β-Si3N4 (0001) surface with NH2 and NH densities of 6.0 and 6.0 nm⁻², respectively, reaction N-H* + Hf(NEtMe)4 → N-Hf(NEtMe)3* + HNEtMe (first ligand exchange), 1.50 nm² surface cell by HSE06-D3(BJ)//r2SCAN+rVV10 (remark: r2SCAN+rVV10 missed its lab check on barriers) -> surface reaction barrier from the adsorbed reactant, E_act 0.87 eV, energy of the transition state above the separated reactants -0.17 eV, reverse barrier from the adsorbed products 0.38 eV
monoclinic hafnium oxide (P2_1/c), Hf-site Li (LiHf), total magnetic moment 3 μB for q = +2 and 2 μB for q = +1 by DFT-r2SCAN (remark: the same atoms are lower as another defect; the spin is unsure; one charge would lose its carrier to a band; depends on the cell's size; such energies were too low in their lab check) -> vertical PL energy, conduction band electron captured by the defect at q = +2 4.39 eV
TiN(111), with a full layer of O in the places of the next N, after adsorbing 3.2 F per nm², removal of one surface atom as TiF(g), 0.93 nm² surface cell by r2SCAN+rVV10 (remark: not checked against measurements; a rebuilt layer, which a real surface needn't reach; an upper bound) -> lowest removal energy found among the sites, with any ligands supplied by the surface 7.94 eV
an adlayer of atomic C on Hf/N-terminated HfN(100), 1.03 nm² cell by optB88-vdW//rev-vdW-DF2 (remark: not checked against measurements; the program warned about an electronic state) -> E_form per adsorbate (mean, 1.0 nm⁻², reference states CH4(g), H2(g)) 2.59 eV, E_form per adsorbate (mean, 3.9 nm⁻², reference states CH4(g), H2(g)) 2.41 eV, E_form per adsorbate (mean, 5.8 nm⁻², reference states CH4(g), H2(g)) 2.65 eV
gas-phase reaction MoF3(OH)2 → MoF2(OH)2 + F by r2SCAN-D4//PBE0-D3(BJ) -> BDE_298 457.1 kJ/mol
AlN(10-10) with Al-NH2 and N-H surface groups, one on each top Al and N atom, reaction N-H* + N-AlMe2* → (N)2AlMe* + CH4 (later ligand exchange; following N-H* + AlMe3 → N-AlMe2* + CH4; the grafted Al is bonded to one N and one NH2 of the surface), 0.93 nm² surface cell by r2SCAN+rVV10 (remark: not checked against measurements) -> net reaction energy to the desorbed, separated products 0.71 eV, reaction energy to the separated products at the best site found 0.33 eV, ΔEr to the adsorbed product state, prior to desorption 0.58 eV, desorption energy of the gaseous product 0.13 eV
an α-In2Se3-type monolayer of In2Se3, relaxed from a polar start, fourfold metal below and sixfold above by DFT-PBEsol (remark: not checked against measurements; another form is lower than the polar one) -> unit cell length a 4.024 Å, thickness from atomic positions (z_max − z_min) 6.74 Å, height of the middle anion above the metals' mean 0.429 Å, P_2D (out of plane, positive upward) -10.91 pC/m, electrostatic potential step ΔV (upper minus lower vacuum) -1.232 V
C54 TiSi2(001) / 4 atomic planes of bcc Ta(110) / C54 TiSi2(001) junction, in bottom-up order, commensurate supercell of 4:10:4 surface cells, at most 1.2% strain, close-packed directions of adjacent crystals misoriented by 4° then 4°, a shortest and c longest by DFT-r2SCAN (remark: an idealized interface) -> net Bader charge per unit area of the lower TiSi2 -2.3 e/nm², Bader charge transfer per unit area, Ta (positive when the Ta donates electrons) 4.7 e/nm², areal net Bader charge of the upper TiSi2 -2.3 e/nm²
HfCl4 on the clean WC(0001) surface, W-terminated, not dissociated, surface concentration 1.14E14 cm-2 by vdW-DF2 (remark: the same calculation in r2SCAN+rVV10 missed its lab check; partly dissociated, with a bond stretched by over 18%; at best metastable, as a reacted form is lower in r2SCAN+rVV10) -> adsorption energy (negative if bound) -1.22 eV
gas-phase negative ion formation via e⁻ + Si2H6 → Si2H5 + H⁻ by ωB97M-V//ωB97X-D3(BJ) (remark: not checked against measurements) -> thermochemical threshold at 0 K 3.03 eV
gas-phase reaction Ti(OiPr)4 → Ti(OH)(OiPr)3 + propene by ωB97M-V//PBE0-D3(BJ) (remark: not checked against measurements) -> ΔrH(298 K) 71.6 kJ/mol, free energy change ΔG for the reaction at 298 K, 1 bar 15 kJ/mol, free energy change ΔG for the reaction at 500 K, 1 bar -26 kJ/mol, free energy change ΔG for the reaction at 700 K, 1 bar -68 kJ/mol
the transition state of the gas-phase reaction Ru(chd)(CO)2 + Si(NH2)(OSiH3)3 → RuH(NHSi(OSiH3)3)(chd)(CO)2, singlet path; second reactant: a molecular model of an amino group on oxide; surface modeled: silicon oxynitride; chd: 1,3-cyclohexadiene by ωB97X-D3(BJ) -> d(H–N) of the breaking bond 1.57 Å, MBO of the breaking H–N bond 0.21, r(Ru–H) for the bond being formed 1.60 Å, MBO(Ru···H) for the bond being formed 0.62, r(Ru–N) for the bond being formed 2.16 Å, MBO(Ru···N) for the bond being formed 0.50
gaseous NbH2⁺, quintet, rearranged, cation of: niobium dihydride by PBE0-D3(BJ)//ωB97X-D3(BJ) -> ΔE(quintet → triplet) excluding zero-point energy 0.59 eV
gas-phase dissociation HCOOMe → OCH3 + HCO, parent molecule: methyl formate by B2GP-PLYP-D3(BJ)//ωB97X-D3(BJ) (remark: not checked against measurements) -> BDE(0 K) 4.18 eV
H-covered In0.5Ga0.5P(001)-2×2, band of the P-P stretch of PH2 bonded to P (mixed with the motion of the slab's own bonds; one mode per cell) at the reacting site after the step PH3(g) + H* → PH2* + H2(g) (at a surface P atom; with one H on each dimer), 1.3 nm² cell by DFT-PBEsol (remark: not checked against measurements; the product may have lower forms; rough, from few k-points) -> sum of the two in-plane components of the infrared intensity per cell 2.3 km/mol
intermetallic MgCu4In (F-43m), geometry optimized at the r²SCAN level by r2SCAN+SOC + Boltzmann transport with a constant relaxation time (remark: the same calculation in r2SCAN missed its lab check on Hall coefficients for a constant mean free path; the mean Hall coefficient's sign depends on the scattering that is assumed) -> ordinary RH (295 K, B → 0) -0.270 ×10⁻¹⁰ m³/C